Computed values

hexagonal YRhZn (P-62m, No. 189) by r²SCAN -> electronic density of states at the Fermi level N(E_F) 0.46 per eV per atom
monoclinic LaMoN3 (C2/c, No. 15) by r²SCAN -> electron band mass 2.30 m_0